DFT results

When the (001) surface plane of TlK₂Br₃ [Immm, orthorhombic] (7.0-Å-thick slab) is calculated with DFT-LDA, the E_vac − E_CBM is 1.99 eV. We ran PET-OMAD-S (machine-learned potential) on MoW₂Si₅C₈ [R3m, rhombohedral] and found that its compression modulus is 219 GPa. We ran r²SCAN+D3(BJ)-ATM on a neutral Mo vacancy (VMo) in GaPtMo₆ [Pm3̄, cubic] (32-site supercell) and found that its density of electronic states g(E) within roughly 0.4 eV on either side of the Fermi level is 0.722 states/eV per atom. We ran PBEsol+DMFT on a Fe dopant on a Sn site (FeSn) in SnCoMn₂ [F4̄3m, cubic] (x_Fe = 12.5%) and found that its maximum PM-phase persistent d-shell moment is 3.482 μB and its max. d-shell μ_inst is 3.640 μB. When the (110) surface plane of Mn₂WTa₃ [P4/mmm, tetragonal] (8.7-Å-thick slab) is calculated with HSE06 hybrid DFT, the calculated band gap is 0.00 eV. When Ag₅Au₂Pd [Pbam, orthorhombic] is calculated with DFT-LDA, the density of electronic states g(E) within roughly 0.4 eV on either side of the Fermi level is 0.297 states/eV per atom. We ran DD-RSH-CAM on Cd7S5Se2 [I-4m2] and found that its calculated maximum bandgap in the neighbourhood of the Fermi energy is 2.280 eV and its calculated energy separation between the highest filled and lowest empty states is 2.280 eV. When a vanadium dopant on a Cr site in Ir₃Cr [Pm3̄m, cubic] (site fraction 1/8) is calculated with HSE03, the density of electronic states g(E) within roughly 0.4 eV on either side of the Fermi level is 0.577 states/eV per atom, the spin polarisation in the vicinity of the Fermi level is 35.51 %, the net spin magnetic moment per cell is 11.3 μB and the maximum spin magnetic moment on a single atom is 2.906 μB. We ran DFT-LDA on MgCd2STe2 [P3m1] and found that its hole effective mass (harmonic mean over directions) is 0.218 mₑ. We ran rVV10 on ReCl₂Br₂ [Immm, orthorhombic] and found that its maximum spin magnetic moment on a single atom is 0.850 μB. When Pb substituting for In in Ca2Cu3InGa4 [P-4m2] (1 in 4) is calculated with optPBE-vdW (remark: doubtful: it includes the strain energy of another functional's geometry), the energy of substitution is 0.47 eV. When a neutral Ga vacancy (VGa) in GaAg₂GeTe₄ [I4̄, tetragonal] (32-site supercell) is calculated with r2SCAN meta-GGA, the density of electronic states g(E) within roughly 0.4 eV on either side of the Fermi level is 0.276 states/eV per atom. We ran r2SCAN meta-GGA on the (112̄0) surface plane of Pt₆Ba₂GeAs [R3̄m, rhombohedral] (6.7-Å-thick slab) and found that its surface energy γ is 0.88 J/m². Experimentally, Ti (phase not stated) has a mean surface energy of 1.69 J/m² (at melting point). We ran r2SCAN meta-GGA on the (11-20) surface of Ti [R-3m] (5.8 Å film) and found that its surface energy γ is 2.01 J/m². When the (100) surface of TiAg4 [I4/m] (12.8 Å film) is calculated with r²SCAN+SOC, the calculated band gap is 0.00 eV. When Sb substituting for Zn (next to 4 S) in Zn3S2Se [P31m] (16.7% Sb) is calculated with r2SCAN meta-GGA (remark: doubtful: the cells may differ in a second way, such as a distortion that only some of them made, so their differences needn't come from the stated change), the calculated maximum bandgap in the neighbourhood of the Fermi energy is 0.742 eV. We ran HSEsol on the (110) surface of MgInBi [F-43m] (12.4 Å film) (remark: doubtful: it includes the strain energy of another functional's geometry) and found that its surface energy γ is 0.57 J/m². We ran DFT (PBEsol) on Ag₂SiSe₃ [Cm, monoclinic] and found that its volume is 24.0 Å^3/atom. We ran DFT (PBEsol) on the (110) surface plane of MnTaTi [I4mm, tetragonal] (10.7-Å-thick slab) and found that its surface energy γ is 2.53 J/m². We ran HSE06 hybrid DFT on a neutral Ba vacancy (VBa) (8-fold site) in Ba₅Ge₂Bi [I4/mcm, tetragonal] (32-site supercell) and found that its density of electronic states g(E) within roughly 0.4 eV on either side of the Fermi level is 0.309 states/eV per atom. When the (110) surface plane of MnK₂H₆ [Fm3̄m, cubic] (5.7-Å-thick slab) is calculated with r²SCAN+rVV10, the E_vac − E_CBM is 2.40 eV. When Cl substituting for Se in a sheet of TeSe2 (1 in 24) is calculated with DFT-LDA (remark: doubtful), the ionization potential is 5.18 eV. We ran DFT (PBEsol) on a (010) film of Rh₃Mn₂Ge (slab thickness of about 13 Å, surface indexed in the ordered cell) and found that its unit cell dimension a is 4.244 Å, its lattice constant b is 5.987 Å, its mean NN distance is 2.526 Å and its thickness between the outermost atoms is 10.78 Å. We ran DFT-LDA on Ga substituting for B (6-fold site) in Ta7Ru6B8 [P6/m] (1 in 16) and found that its density of electronic states g(E) within roughly 0.4 eV on either side of the Fermi level is 0.426 states/eV per atom.